zinc metatitanate [P-1, #2], (010) face, 9.7 Å slab | HSE06 | surface energy: 0.61 J/m²